Relaxed structures from a DFT study of these cases:
- MoCl5 adsorbed on a full inhibitor layer of butylsilane (bound by SiH3(nBu) → SiC4H11* + ½ H2; 4.7 per nm²) on bare W(110)
- the reaction W-[C4H11Si]* + MoCl5 → W-MoCl4* + [C4H11Si]Cl at a full inhibitor layer of butylsilane (bound by SiH3(nBu) → SiC4H11* + ½ H2; 4.7 per nm²) on bare W(110)
- the reaction MoCl5 → MoCl4* + Cl* at a full inhibitor layer of butylsilane (bound by SiH3(nBu) → SiC4H11* + ½ H2; 4.7 per nm²) on bare W(110)
- MoCl5 adsorbed on a full inhibitor layer of butylsilane (bound by SiH3(nBu) → SiC4H11* + ½ H2; 4.7 per nm²), less one molecule per cell, on bare W(110)

They can include metastable forms and reference structures, such as a clean host or a free molecule. Learned potentials proposed many of the starting structures, and made any amorphous part.

A slab (C24Cl5H66MoSi6W84, net moment 1.9 μB), relaxed in r2SCAN+rVV10 with the first 42 atoms held:
186
Lattice="12.9382 0 0 -5.9863 11.47 0 0 0 27.5" pbc="T T F"
W 3.862 0.273 6
W 11.586 0.819 6
W 6.373 1.365 6
W 1.159 1.912 6
W 8.883 2.458 6
W 3.669 3.004 6
W -1.545 3.55 6
W 6.179 4.096 6
W 0.965 4.643 6
W 8.69 5.189 6
W 3.476 5.735 6
W -1.738 6.281 6
W 5.986 6.827 6
W 0.772 7.374 6
W 8.497 7.92 6
W 3.283 8.466 6
W -1.931 9.012 6
W 5.793 9.558 6
W 0.579 10.104 6
W -4.635 10.651 6
W 3.09 11.197 6
W 0 0 8.235
W 7.724 0.546 8.235
W 2.51 1.092 8.235
W 10.235 1.639 8.235
W 5.021 2.185 8.235
W -0.193 2.731 8.235
W 7.531 3.277 8.235
W 2.317 3.823 8.235
W 10.042 4.37 8.235
W 4.828 4.916 8.235
W -0.386 5.462 8.235
W 7.338 6.008 8.235
W 2.124 6.554 8.235
W -3.09 7.101 8.235
W 4.635 7.647 8.235
W -0.579 8.193 8.235
W 7.145 8.739 8.235
W 1.931 9.285 8.235
W -3.283 9.832 8.235
W 4.441 10.378 8.235
W -0.772 10.924 8.235
W 5.99 6.828 10.447
W 0.765 7.355 10.442
W -4.626 10.66 10.449
W 3.858 0.276 10.489
W 11.588 0.825 10.455
W 6.379 1.339 10.472
W 1.16 1.916 10.46
W 8.873 2.478 10.457
W 3.672 3.004 10.456
W -1.547 3.55 10.454
W 6.193 4.086 10.469
W 0.97 4.634 10.491
W 8.693 5.211 10.461
W 3.485 5.726 10.481
W -1.744 6.279 10.451
W 8.48 7.941 10.488
W 3.273 8.467 10.476
W -1.933 9.019 10.48
W 5.791 9.56 10.5
W 0.588 10.084 10.464
W 3.1 11.204 10.481
W 7.714 0.558 12.63
W 7.508 3.262 12.61
W 1.944 9.317 12.611
W 2.501 1.122 12.659
W 10.207 1.639 12.672
W 5.035 2.231 12.706
W -0.2 2.699 12.712
W 10.028 4.362 12.674
W 4.845 4.91 12.651
W -0.398 5.447 12.683
W 7.344 6.02 12.697
W 2.106 6.588 12.667
W -3.076 7.108 12.719
W 4.668 7.688 12.696
W -0.561 8.176 12.667
W 7.164 8.731 12.654
W 4.42 10.369 12.692
W -0.739 10.917 12.714
W -5.976 11.449 12.672
W 2.343 3.843 12.781
W -3.29 9.858 12.756
H 10.019 1.469 14.432
H -0.404 8.388 14.44
H 6.808 11.176 14.445
H 5.103 2.205 14.523
H 9.914 4.197 14.47
H -0.291 5.577 14.498
H 7.275 5.746 14.5
Si 3.784 6.161 14.538
H 2.185 6.767 14.49
H 4.578 7.733 14.507
H -0.535 11.137 14.492
Si 4.086 0.782 14.564
Si 11.79 1.158 14.57
H 2.254 3.859 14.605
Si 0.545 4.101 14.629
Si 8.999 5.664 14.607
Si -2.146 8.506 14.611
H -3.378 9.75 14.567
H 4.116 10.506 14.847
H 2.395 8.848 15.541
H 1.777 10.505 15.7
C 3.922 10.336 15.944
H 5.81 4.854 16.114
C 2.517 9.793 16.083
H 4.665 9.598 16.249
C 4.054 0.759 16.438
H 9.312 0.877 16.404
C 11.478 0.854 16.404
C 3.926 5.889 16.378
H 4.48 3.808 16.537
C 0.435 4.096 16.495
C 9.043 5.533 16.473
H 0.15 8.013 16.454
C -1.952 8.544 16.468
H 6.171 1.203 16.581
H 9.555 3.436 16.623
C 10.121 0.184 16.669
H 3.675 1.74 16.741
H 1.158 2.054 16.677
H 7.833 3.754 16.728
H -0.631 3.976 16.731
Cl 7.135 8.746 16.708
H 3.322 0.031 16.807
H 12.298 0.239 16.789
C 4.924 4.787 16.756
H 2.933 5.681 16.791
H -2.906 5.894 16.773
H -0.913 6.68 16.835
H 4.242 6.846 16.815
H -1.854 9.593 16.761
H -0.2 10.981 16.803
H 11.525 1.807 16.94
H 0.707 5.09 16.866
H 8.316 6.241 16.886
H -2.892 8.223 16.925
C 5.441 0.524 17.045
C 8.814 4.129 17.045
C -0.761 7.752 17.009
H 2.338 3.29 17.054
H 2.289 9.598 17.134
C 1.282 3.024 17.178
H 4.041 11.458 17.744
C 5.361 4.863 18.217
H 6.014 4.009 18.427
H 5.971 5.762 18.353
H 1.592 7.484 18.452
C -0.519 8.004 18.494
C 5.474 0.714 18.557
C 8.905 4.101 18.572
H -0.381 9.08 18.648
H 7.614 1.05 18.652
C 0.979 2.866 18.664
H -1.886 3.818 18.704
H 5.178 1.742 18.793
H -0.067 2.564 18.787
Cl 4.541 8.518 18.789
H 1.778 0.861 18.863
H 8.638 3.097 18.919
H -2.39 5.503 18.875
H 4.723 0.065 19.021
H 8.155 4.781 18.988
H 0.529 6.162 18.954
C 0.689 7.242 19.021
Mo 6.864 9.081 18.971
H 1.157 10.855 18.979
C 6.854 0.428 19.133
H 3.548 4.037 19.079
C 10.278 4.472 19.114
H 3.625 5.804 19.117
H -1.417 7.742 19.063
Cl -3.781 9.682 19.145
H 1.076 3.841 19.155
C 4.214 4.891 19.215
C 1.879 1.84 19.331
H 2.929 2.129 19.267
Cl 6.232 11.096 19.785
H 0.891 7.479 20.066
H 6.891 0.625 20.205
H 10.309 4.376 20.2
H 4.591 4.862 20.239
H 1.632 1.717 20.386
Cl 7.201 7.346 20.372

A slab (C24Cl5H66MoSi6W84, net moment 1.9 μB), relaxed in r2SCAN+rVV10 with the first 42 atoms held:
186
Lattice="12.9382 0 0 -5.9863 11.47 0 0 0 27.5" pbc="T T F"
W 3.862 0.273 6
W 11.586 0.819 6
W 6.373 1.365 6
W 1.159 1.912 6
W 8.883 2.458 6
W 3.669 3.004 6
W -1.545 3.55 6
W 6.179 4.096 6
W 0.965 4.643 6
W 8.69 5.189 6
W 3.476 5.735 6
W -1.738 6.281 6
W 5.986 6.827 6
W 0.772 7.374 6
W 8.497 7.92 6
W 3.283 8.466 6
W -1.931 9.012 6
W 5.793 9.558 6
W 0.579 10.104 6
W -4.635 10.651 6
W 3.09 11.197 6
W 0 0 8.235
W 7.724 0.546 8.235
W 2.51 1.092 8.235
W 10.235 1.639 8.235
W 5.021 2.185 8.235
W -0.193 2.731 8.235
W 7.531 3.277 8.235
W 2.317 3.823 8.235
W 10.042 4.37 8.235
W 4.828 4.916 8.235
W -0.386 5.462 8.235
W 7.338 6.008 8.235
W 2.124 6.554 8.235
W -3.09 7.101 8.235
W 4.635 7.647 8.235
W -0.579 8.193 8.235
W 7.145 8.739 8.235
W 1.931 9.285 8.235
W -3.283 9.832 8.235
W 4.441 10.378 8.235
W -0.772 10.924 8.235
W 0.765 7.356 10.445
W -4.627 10.66 10.448
W 3.859 0.276 10.489
W 11.588 0.824 10.453
W 6.378 1.339 10.473
W 1.16 1.916 10.459
W 8.872 2.478 10.455
W 3.673 3.004 10.456
W -1.547 3.551 10.451
W 6.193 4.087 10.469
W 0.97 4.634 10.49
W 8.693 5.212 10.461
W 3.485 5.727 10.482
W -1.743 6.28 10.451
W 5.99 6.829 10.451
W 8.48 7.941 10.488
W 3.273 8.467 10.478
W -1.931 9.019 10.48
W 5.791 9.559 10.499
W 0.588 10.083 10.466
W 3.098 11.203 10.48
W 7.712 0.558 12.629
W 7.508 3.263 12.607
W 1.944 9.316 12.615
W 2.501 1.122 12.659
W 10.205 1.64 12.666
W 5.035 2.233 12.709
W -0.202 2.698 12.706
W 10.03 4.362 12.667
W 4.846 4.91 12.65
W -0.396 5.446 12.684
W 7.35 6.02 12.7
W 2.107 6.586 12.669
W -3.073 7.111 12.717
W 4.669 7.685 12.705
W -0.561 8.176 12.675
W 7.163 8.73 12.654
W 4.42 10.369 12.689
W -0.743 10.917 12.719
W 6.961 11.449 12.669
W 2.342 3.841 12.777
W -3.293 9.861 12.752
H 10.013 1.475 14.424
H 6.806 11.191 14.445
H 5.102 2.209 14.531
H 9.909 4.184 14.459
H -0.287 5.563 14.499
H 7.312 5.734 14.509
Si 3.783 6.152 14.542
H 2.182 6.729 14.503
H 4.575 7.706 14.531
H -0.416 8.371 14.456
H -0.527 11.152 14.489
Si 4.084 0.79 14.57
Si 11.79 1.17 14.565
H 2.242 3.849 14.602
Si 0.538 4.078 14.63
Si 9.022 5.666 14.602
Si -2.152 8.535 14.612
H -3.413 9.754 14.555
H 4.115 10.545 14.789
H 2.392 8.871 15.41
H 1.781 10.517 15.69
C 3.929 10.333 15.88
C 2.527 9.781 16.008
H 5.862 4.838 16.093
H 4.679 9.594 16.16
C 4.033 0.727 16.445
H 9.295 0.851 16.393
C 11.46 0.863 16.394
C 3.955 5.818 16.371
C 0.42 4.114 16.496
C 9.169 5.56 16.466
H 5.968 6.54 16.523
C -2.021 8.548 16.476
C 10.114 0.163 16.638
H 9.58 3.431 16.558
H 3.356 4.931 16.6
H -0.693 6.838 16.607
H 6.158 1.021 16.739
H -0.654 4.063 16.728
C 5.429 5.613 16.741
H -2.752 5.911 16.681
H 0.122 8.379 16.674
Cl 7.234 8.967 16.713
H -0.3 10.812 16.664
H 3.224 0.065 16.776
H 12.287 0.266 16.789
H 3.757 1.732 16.779
H 1.026 2.046 16.816
H 0.745 5.108 16.828
H -2.055 9.582 16.826
H 11.479 1.817 16.931
H 8.489 6.288 16.922
H 3.54 6.658 16.941
H -2.936 8.104 16.878
H 7.946 3.858 17.026
C -0.774 7.851 17.023
H 2.324 9.519 17.049
C 5.377 0.317 17.059
H 2.267 3.229 17.138
C 8.991 4.18 17.104
C 1.195 3.038 17.254
H 4.036 11.404 17.707
H 5.805 3.088 17.866
C 5.645 5.222 18.199
H 4.181 3.622 18.298
H 6.703 5.355 18.444
C 5.243 3.789 18.492
C -0.757 7.784 18.547
C 5.346 0.238 18.582
C 9.424 4.194 18.569
H 10.49 4.453 18.615
C 0.848 3.009 18.74
H 0.743 6.225 18.741
Cl 4.553 8.591 18.686
H 7.497 0.435 18.823
H 9.708 2.051 18.791
H 5.102 5.914 18.846
H 1.406 7.856 18.771
H 0.94 10.24 18.827
H -0.193 2.681 18.854
H -1.598 7.171 18.892
H -0.945 8.784 18.949
H -1.436 11.022 18.886
H 5.07 1.212 18.991
Mo 6.848 9.232 18.972
H 1.788 1.09 19.135
H 0.891 4.03 19.135
H 8.899 5.002 19.09
C 0.558 7.244 19.09
Cl -3.82 9.875 19.221
C 0.696 11.254 19.152
H 8.112 2.628 19.278
C 9.176 2.873 19.278
C 1.769 2.103 19.541
H 2.792 2.485 19.537
H 5.424 3.527 19.536
Cl 6.141 11.226 19.774
H 0.562 7.222 20.181
H 0.688 11.254 20.243
H 9.508 2.908 20.317
Cl 7.174 7.532 20.414
H 1.447 2.027 20.58

A slab (C24Cl5H66MoSi6W84, net moment 0.8 μB), relaxed in r2SCAN+rVV10 with the first 42 atoms held:
186
Lattice="12.9382 0 0 -5.9863 11.47 0 0 0 27.5" pbc="T T F"
W 3.862 0.273 6
W 11.586 0.819 6
W 6.373 1.365 6
W 1.159 1.912 6
W 8.883 2.458 6
W 3.669 3.004 6
W -1.545 3.55 6
W 6.179 4.096 6
W 0.965 4.643 6
W 8.69 5.189 6
W 3.476 5.735 6
W -1.738 6.281 6
W 5.986 6.827 6
W 0.772 7.374 6
W 8.497 7.92 6
W 3.283 8.466 6
W -1.931 9.012 6
W 5.793 9.558 6
W 0.579 10.104 6
W -4.635 10.651 6
W 3.09 11.197 6
W 0 0 8.235
W 7.724 0.546 8.235
W 2.51 1.092 8.235
W 10.235 1.639 8.235
W 5.021 2.185 8.235
W -0.193 2.731 8.235
W 7.531 3.277 8.235
W 2.317 3.823 8.235
W 10.042 4.37 8.235
W 4.828 4.916 8.235
W -0.386 5.462 8.235
W 7.338 6.008 8.235
W 2.124 6.554 8.235
W -3.09 7.101 8.235
W 4.635 7.647 8.235
W -0.579 8.193 8.235
W 7.145 8.739 8.235
W 1.931 9.285 8.235
W -3.283 9.832 8.235
W 4.441 10.378 8.235
W -0.772 10.924 8.235
W -1.743 6.278 10.445
W 5.987 6.814 10.444
W -4.616 10.653 10.442
W 3.855 0.265 10.471
W 11.553 0.806 10.464
W 6.36 1.358 10.453
W 1.156 1.924 10.451
W 8.878 2.453 10.505
W 3.656 3.006 10.451
W -1.546 3.549 10.452
W 6.198 4.079 10.459
W 0.977 4.653 10.472
W 8.688 5.183 10.465
W 3.482 5.733 10.471
W 0.779 7.383 10.451
W 8.48 7.924 10.474
W 3.283 8.483 10.5
W -1.93 9.015 10.462
W 5.797 9.543 10.486
W 0.592 10.108 10.484
W 3.094 11.19 10.503
W 4.976 2.236 12.646
W -0.182 2.726 12.607
W 4.818 4.889 12.636
W 2.108 6.594 12.647
W -0.569 8.192 12.626
W 7.161 8.688 12.626
W -5.94 11.455 12.599
W 7.697 0.57 12.685
W 2.524 1.13 12.682
W 7.549 3.263 12.677
W 10.03 4.349 12.675
W -0.399 5.464 12.651
W 7.32 6.004 12.696
W -3.117 7.083 12.707
W 4.679 7.62 12.697
W -0.79 10.94 12.684
W 10.258 1.621 12.76
W 2.316 3.846 12.765
W 1.928 9.356 12.791
W -3.29 9.799 12.773
W 4.469 10.325 12.825
H 12.149 1.288 13.664
H 6.308 10.152 13.654
H -0.458 8.211 14.426
H 4.911 2.376 14.47
H 10.032 4.33 14.49
H -0.314 5.589 14.464
H 7.206 5.756 14.491
Si 3.747 6.075 14.53
H 2.15 6.682 14.468
H 4.618 7.52 14.526
H -0.677 11.112 14.503
Si 4.126 0.866 14.608
H 2.197 3.89 14.608
Si 0.511 4.125 14.584
Si 8.943 5.623 14.588
Si -2.109 8.338 14.579
H -3.426 9.846 14.598
Si -4.508 11.269 14.573
Cl 7.378 1.918 14.884
Mo 2.984 11.455 14.947
Cl 10.471 1.847 15.249
Cl 1.689 9.4 15.24
Cl 4.742 9.953 15.326
H 7.146 9.032 16.106
H 12.781 0.122 16.247
H 5.08 4.115 16.174
C -5.167 11.101 16.335
C 0.243 4.151 16.443
C 3.702 5.767 16.384
C -1.995 8.486 16.447
C 4.069 0.819 16.49
C 8.918 5.644 16.465
H -0.839 4.289 16.574
H 2.748 5.26 16.573
H 3.322 0.06 16.742
H 0.085 7.969 16.744
H -1.843 9.539 16.705
H 3.623 1.774 16.795
H 0.709 5.07 16.82
H -3.011 5.923 16.789
H 8.26 6.475 16.756
H -0.994 6.595 16.775
H 1.728 2.655 16.902
H 9.196 3.55 16.934
H 7.52 4.028 16.853
C 4.85 4.897 16.908
H 3.643 6.733 16.897
H -2.963 8.197 16.86
C 7.559 9.692 16.882
H -0.137 11.12 16.913
H 1.403 0.227 17.038
H 0.071 2.092 16.978
H 5.759 5.504 16.994
C -0.898 7.638 17.091
H 6.041 1.348 17.241
C 0.717 2.937 17.224
C 8.507 4.361 17.19
H -4.419 9.261 17.169
C 5.324 0.526 17.311
Cl 8.774 0.154 17.369
H 5.736 7.767 17.708
H 5.729 10.262 17.87
H 3.646 3.608 18.126
C 6.635 9.691 18.097
C 4.536 4.237 18.249
H 5.355 3.557 18.508
C 6.254 8.282 18.523
C -0.952 7.721 18.614
C 0.715 3.149 18.733
C 8.488 4.554 18.704
C 4.958 0.279 18.775
H 7.136 7.689 18.783
H -1.817 10.985 18.813
H 1.16 7.348 18.933
H -0.931 8.774 18.91
H 7.132 10.213 18.922
H -0.283 3.474 19.048
H 1.399 3.968 18.982
H 9.446 4.988 19.019
H 7.72 5.294 18.961
H -1.915 7.324 18.961
H 7.298 2.8 19.147
H 0.148 5.907 19.05
H 4.507 1.19 19.188
H 2.098 1.538 19.179
H 9.024 2.526 19.25
H 3.477 5.893 19.18
H 0.628 10.424 19.228
H 0.397 1.087 19.307
C 0.193 6.973 19.28
C 4.307 5.215 19.392
H 5.587 8.289 19.386
C 1.112 1.891 19.493
C 8.24 3.256 19.458
H 5.196 5.824 19.567
C 0.147 11.315 19.638
H 6.902 0.617 19.683
H 4.073 4.689 20.32
H 0.165 7.08 20.366
H 8.195 3.419 20.537
H 1.148 2.064 20.57
H -0.176 11.094 20.658
